Calculations on SiH₃N(CH₃)₂ on Si-terminated tetragonal MoSi₂(112) with 8.1 CO nm⁻² preadsorbed (cell cross-section 1.24 nm^2) with rev-vdW-DF2 (remark: this method missed its lab check on clean surfaces; the surface itself rearranges; the layer rearranges into a lower form than its reference; the layer has a lower arrangement that the search missed; may include a further rebuilding of the surface; it binds differently on the clean surface) yield a weakening of adsorption relative to the clean surface (positive if weaker) of 0.88 eV. Calculations on WBr₅(ads) on Si-terminated t-WSi₂(112) (Br precoverage = 5.6 nm⁻²) (cell cross-section 1.24 nm^2) with rev-vdW-DF2 (remark: this method missed its lab check on clean surfaces; the surface itself rearranges; the layer rearranges into a higher form than its reference, and a lower one may exist; the layer has a lower arrangement that the search missed; it binds differently on the clean surface) yield a weakening of adsorption relative to the clean surface (positive if weaker) of 2.97 eV. With r²SCAN+rVV10//rev-vdW-DF2, we obtain for Mo(PhEt)2 adsorbed on Mo(110) precovered with 0.6 PhEt per nm² (1.75 nm² cell, PhEt: ethylbenzene) (remark: the same calculation in rev-vdW-DF2 missed its lab check on clean surfaces) a weakening of adsorption relative to the clean surface (positive if weaker) of 0.14 eV. With optB88-vdW//rev-vdW-DF2, we obtain for Al(C2H5)3 adsorbed on Al-terminated θ-CuAl2(001) precovered with 1.1 hfac per nm² (1.83 nm² cell, hfac: hexafluoroacetylacetonate) (remark: the same calculation in rev-vdW-DF2 missed its lab check on clean surfaces; the surface itself rearranges; the clean surface's cell may differ in width) a weakening of adsorption relative to the clean surface (positive if weaker) of -0.34 eV.